MS1 predicts that a (11-20) slab of Al3GaAs2Sb2 (P3m1, No. 156) (6.3 Å thick layer) (remark: doubtful: it includes the strain energy of another functional's geometry) has a γ_surf of 0.60 J m⁻².